Computed values

When CrTi2Se6 (C2/m) is calculated with r2SCAN+rVV10, the chromium 3d occupation number per atom is 4.8, the occupied Cr 3d band centre relative to EF is -2.03 eV, the titanium 3d occupation number per atom is 2.7, the occupied Ti 3d band centre relative to EF is -2.58 eV, the selenium 4p occupation number per atom is 4.4 and the occupied Se 4p band centre relative to EF is -2.59 eV.